DFT results

Task: estimate the rev-vdW-DF2//r2SCAN+rVV10 result for the reaction O-[C3H9Si]* + ZrCl4 → O-ZrCl3* + [C3H9Si]Cl at a full inhibitor layer of (dimethylamino)trimethylsilane (bound by SiMe3(NMe2) + H* → SiC3H9* + C2H7N; 2.5 per nm²), less one molecule per cell, on amorphous HfO2 with 6.7 OH/nm² (surface cell area 1.19 nm²) (remark: not checked against measurements; one patch of a glass that a learned potential made).
Answer: transition-state energy (relative to the separated reactants) 0.23 eV, activation barrier (from the adsorbed state) 2.03 eV, reaction energy (from the separated reactants to the adsorbed products) -0.83 eV and reaction energy (from the separated reactants to the separated products) -0.41 eV

Task: estimate the optB88-vdW//r2SCAN+rVV10 result for the reaction [C6H6N]* + Mo(CO)6 → [C6H6N]Mo(CO)5* + CO at a full inhibitor layer of aniline (bound by aniline → C6H6N* + ½ H2; 4.5 per nm²), less one molecule per cell, on bare (100) face of TiN (surface cell area 1.78 nm²) (remark: not checked against measurements).
Answer: transition-state energy (relative to the separated reactants) 0.76 eV, reaction energy (from the separated reactants to the adsorbed products) 0.33 eV and reaction energy (from the separated reactants to the separated products) 0.50 eV

Q: What does optB88-vdW//r2SCAN+rVV10 give for the reaction Hf(NMe2)4 → C8H23HfN4* + H* (by C-H scission, on the surface's metal atoms; Hf(NMe2)4 = tetrakis(dimethylamido)hafnium) at a full inhibitor layer of (dimethylamino)trimethylsilane (bound by SiMe3(NMe2) → SiC3H9* + C2H6N*; 1.1 per nm²) on Ru(0001), with a quarter layer of O in hcp hollows (2×2) (1.76 nm² cell) (remark: not checked against measurements; the inhibitors move aside, over an unknown barrier)?
A: The transition-state energy (relative to the separated reactants) is -0.07 eV, the activation barrier (from the adsorbed state) is 1.10 eV, the shift of the transition-state energy by the inhibitor (inhibited less uninhibited surface, each at its best site) is 1.99 eV and the reaction energy (from the separated reactants to the adsorbed products) is -1.15 eV.